First-principles data

We ran PBEsol on D022 TaAl<sub>3</sub> (I4/mmm) (at p = 16 GPa) and found that its change in cell volume is -9.062 %.

When Cd2STe (R3m) (at 1 GPa) is calculated with PBEsol, the change in cell volume is -1.932 %.

We ran PBE on HgZnS2 (R3m) (at 4 GPa) and found that its change in cell volume is -5.901 %.

When GeSiO4 (P63mc) (at 5 GPa) is calculated with PBEsol, the change in cell volume is -3.366 %.

When rhombohedral Li<sub>2</sub>MnV<sub>3</sub>O<sub>8</sub> (lithium manganese vanadium oxide) (R3m) (at p = 4 GPa) is calculated with PBE, the change in cell volume is -2.854 %.

We ran PBE on tetragonal YNi<sub>2</sub>B<sub>2</sub>C (I4/mmm) (at p = 3 GPa) and found that its change in cell volume is -1.582 %.

We ran PBE on rhombohedral Mg<sub>2</sub>CdZnO<sub>4</sub> (magnesium cadmium zinc oxide) (R3m) (at p = 3 GPa) and found that its change in cell volume is -1.946 %.

We ran PBE on rhombohedral CdHgSeTe (R3m) (at p = 1 GPa) and found that its change in cell volume is -2.420 %.

When tetragonal intermetallic FePt<sub>2</sub>Ni (P4/mmm) (at p = 3 GPa) is calculated with PBE, the change in cell volume is -1.361 %.

When RuIrCo (P3m1) (at 12 GPa) is calculated with PBEsol, the change in cell volume is -3.518 %.

When In2AlAsSb2 (P3m1) (at 4 GPa) is calculated with PBEsol, the change in cell volume is -6.634 %.

We ran PBEsol on tetragonal Cr<sub>2</sub>MoO<sub>9</sub> (chromium molybdenum oxide) (P4/mmm) (at p = 5 GPa) and found that its change in cell volume is -2.212 %.